Formula & Space group & Method & Mean atomic volume [A^3/atom] \\
\hline
Ba$_{4}$O$_{12}$Sb$_{3}$Sr & Im-3m, #229 & r2SCAN & 15.3 \\